Calculated properties

## TlHS4 (space group #2)
r2SCAN+rVV10 results
average electron effective mass: 0.81 m_0

## BaNiRh2 (space group #160)
r2SCAN results
Fermi-level density of states: 0.93 per eV per atom

## RhPtCu (space group #156)
r2SCAN results
plasma energy: 6.07 eV
Fermi velocity vF (rms): 4.53 ×10⁵ m/s
product of resistivity and mean free path: 7.18 ×10⁻¹⁶ Ω m²
ωp,min: 3.35 eV
largest principal value of ωp: 7.05 eV
ρ × λ (best axis): 5.44 ×10⁻¹⁶ Ω m²

## Cs2Mn3Se4 (space group #72)
r2SCAN+rVV10 results
Bader volume averaged over Cs sites: 36.0 Å³
Bader volume averaged over Mn sites: 14.6 Å³
Bader volume averaged over Se sites: 36.1 Å³

## BaCa2Zn6 (space group #191)
r2SCAN results
lightness (L*): 87
CIE a*: 1
b* coordinate in CIELAB colour space: 6
C* value in CIELAB color space: 6

## Cr2Pd9Cu (space group P4/mmm)
r2SCAN results
incompressibility: 171 GPa

## Sc3Zn4Sn2 (space group #12)
r2SCAN results
Vzz(Sn): 4.18 ×10²¹ V/m²
Sn quadrupolar asymmetry parameter ηQ: 0.08

## PaSeBr2 (space group #11)
r2SCAN+rVV10 shifted to the HSE06 gap results
principal refractive index at 589 nm (37° from a): 2.02
refractive index nb at 589 nm: 2.18
refractive index (589 nm, 38° from c): 2.21